DFT results

Task: estimate the r²SCAN result for MnPt5As (space group P4/mmm).
Answer: V/N 15.8 A^3/atom

Q: What does r²SCAN give for BaPt5 (space group P6/mmm)?
A: The ΔH_f is -0.57 eV per atom.

Task: estimate the r²SCAN result for ZnCN2 (space group Cmc21) (temperature: 300).
Answer: four-phonon contribution to the total scattering rate of heat-carrying phonons at room temperature (BTE, r2SCAN) 28 % and Λ_50 at room temperature (phonon BTE, r2SCAN) 35.1 nm

Task: estimate the r2SCAN+rVV10 result for Na2Li2TiS4 (space group I-42m).
Answer: V/N 23.9 A^3/atom